According to HSE06 on r2SCAN geometries, an O atom (bonded to 1 In, 1 Ga and 1 Zn; 2.80 Å from the defect) at an O vacancy holding one H (charge -1; as H on metal; the missing O was bonded to 3 In and 1 Zn; nearest metals Zn at 1.5 Å, Zn at 1.7 Å, Zn at 1.8 Å, Zn at 2.4 Å and Zn at 3.2 Å) in amorphous InGaZnO4 (remark: such values missed their lab check; a learned potential made the glass; metals trap two of the electrons, and in HSE06 such forms are almost never as stable as charge +1; includes a lasting rearrangement of the glass) has an oxygen-17 quadrupolar coupling C_Q of 4.36 MHz.